Computed values

Calculations on AlCr2TiN4 (space group #166) with r²SCAN yield a calculated density of 5.45 g/cc, a formation energy ΔEcp relative to the most competing phases of 84 meV atom⁻¹, an atomization energy per atom of 5.54 eV per atom and a DOS at the Fermi level of 0.09 per eV per atom.
Calculations on ZrMnFe (space group P-4m2) with r²SCAN yield a magnetization M of 0.00 μ_B/atom.
Calculations on MgTi(BO3)2 (space group P-31c) with r²SCAN+U yield a ΔHf of -2.95 eV per atom.
With RPBE, we obtain for Zr2Ir2SbAs (space group #115) (compare: mixture) a V0 (RPBE) of 20.80 A^3/atom and a RPBE formation energy of -0.894 eV per atom.